Simulation summary

When the (010) surface of GeNBr [Pca21] is calculated with r2SCAN+D4, the ionisation energy is 7.1 eV.
When a (103) slab of monoclinic TiCa2O4 [No. 14] is calculated with DFT (r2SCAN), the ionisation energy is 5.9 eV.